Computed values

r2SCAN meta-GGA predicts that tetragonal Sr2AgZn2V3O12 in No. 142 has a magnetic moment per atom of 0.0 μB/atom.

DFT (PBEsol) predicts that cubic La4MgPd in No. 216 has a magnetic moment per atom of 0.0 μB/atom.

r2SCAN meta-GGA gives rhombohedral YZnO2F in No. 160 a magnetic moment per atom of 0.0 μB/atom.

r2SCAN meta-GGA gives hexagonal Ta4CN3 in No. 187 a magnetic moment per atom of 0.0 μB/atom.